Computed values

Within derived from a calculation of masses (PBEsol's bands fitted to HSE06's, with spin-orbit coupling), orthorhombic thallium(I) bromide is found to have a limited electron density-of-states effective mass (HSE06) of 0.52 m₀. Within derived from a calculation of masses (PBEsol's bands fitted to HSE06's, without spin-orbit coupling), AlSiTe (space group R-3m) is found to have a limited electron density-of-states effective mass (HSE06) of 2.35 m₀. Within derived from a calculation of masses (PBEsol's bands fitted to HSE06's, with spin-orbit coupling), ZnGe4S5 (space group P3m1) (carriers: electrons) is found to have a limited electron density-of-states effective mass (HSE06) of 1.47 m₀. ZrSeS (space group P2_1/m) was studied in derived from a calculation of masses (PBEsol's bands fitted to HSE06's, without spin-orbit coupling), where its limited electron density-of-states effective mass (HSE06) equals 1.15 m₀. Ca3S2Br2 (space group R-3m) was studied in derived from a calculation of masses (PBEsol's bands fitted to HSE06's, without spin-orbit coupling), where its limited electron density-of-states effective mass (HSE06) equals 0.99 m₀. RaS (space group Cmcm) was studied in derived from a calculation of masses (PBEsol's bands fitted to HSE06's, without spin-orbit coupling), where its limited electron density-of-states effective mass (HSE06) equals 0.51 m₀. LiBeSb (space group P6_3mc) was studied in derived from a calculation of masses (PBEsol's bands fitted to HSE06's, with spin-orbit coupling), where its limited electron density-of-states effective mass (HSE06) equals 1.38 m₀. Within derived from a calculation of masses (PBEsol's bands fitted to HSE06's, without spin-orbit coupling), tetragonal SiS2 (space group I-42d) is found to have a limited electron density-of-states effective mass (HSE06) of 0.48 m₀.